According to r2SCAN+U, rhombohedral InNiO3 [#161] (remark: has imaginary modes; may be too low, without LO-TO splitting) has a highest lattice vibrational frequency of 600 1/cm.